Calculated properties

PdNiRb2F6 (P4/mmm, No. 123) by r2SCAN linear response, Monte Carlo => Néel temperature from linear-response theory 507 K